| Compound | Symmetry | System | Functional | Remark | Result |
|---|---|---|---|---|---|
| BaMgAg | I4/mmm | (100) surface, 11.8 Å film | N12 | - | DOS near E$_F$ (about ±0.2 eV) 0.772 states/eV per atom |
| cubic TiCoNiZn intermetallic | F$\bar{4}$3m | $\mathrm{Zn_{Ti}}$[0] defect, 32-atom cell | PBEsol | - | DOS near E$_F$ (about ±0.4 eV) 0.724 states/eV per atom |
| tetragonal MgPtIn intermetallic | I4mm | - | PBEsol | - | DOS near E$_F$ (about ±0.2 eV) 0.298 states/eV per atom; mean carrier speed at the Fermi energy 8.671 10⁵ m/s |
| tetragonal RuGa intermetallic | P4/mmm | $\mathrm{V_{Ru}}$[0] defect, under -1.5% of biaxial strain in the (001) plane, 32-atom cell, Ga-rich | LAK | doubtful: it includes the strain energy of another functional's geometry | defect formation energy -0.4 eV |
| tetragonal Fe$_4$Rh$_5$Cu intermetallic | P4/mmm | (1 0 1) surface plane, 5.8 Å film | r2SCAN | - | DOS near E$_F$ (about ±0.2 eV) 0.516 states/eV per atom; spin polarisation of the electronic states near the Fermi level -45.96 %; largest on-site spin moment 3.517 μ_B |
| Na2LiCoH6 | Fm-3m | - | r2SCAN | - | E$_{form}$ -0.3 eV/atom |
| tetragonal Ti$_2$FeIr intermetallic | P4/mmm | (1 1 0) surface plane, 6.3 Å film | r2SCAN | doubtful | surface energy σ 2.4 J/m² |
| calcite-type InBO3 | R-3c | - | PBEsol | - | hole conductivity effective mass (directional harmonic mean) 1.556 mₑ |
| MgNbCo$_2$ intermetallic | - | film with its surfaces parallel to the (110) planes, about 11 Å thick, with Ag for the outermost Mg | PBEsol | - | average nearest-neighbor distance ⟨d$_{NN}$⟩ 2.491 Å; out-of-plane distance between the outermost atoms 8.862 Å; distance from a substituted site to the nearest host atom in the film 2.656 Å |
| InCrS3 | Cmc21 | sheet, 1 layer | r2SCAN+rVV10 | - | electron affinity 5.0 eV |
| monoclinic Fe$_3$Pt$_6$MnNi$_2$ intermetallic | C2/m | - | HSE12s | not the ground state | magnetization M 1.6 μ_B/atom |
| tetragonal LiAgAlGaS$_4$ | I$\bar{4}$ | - | HSE06 | - | isotropic shear modulus μ (Hill approximation) 23.81 GPa; aggregate Young's modulus Y (VRH) 62.50 GPa; elastic constant C$_{11}$ 77.11 GPa; elastic constant C$_{12}$ 40.84 GPa; elastic constant C$_{13}$ 47.71 GPa; elastic constant C$_{33}$ 73.73 GPa |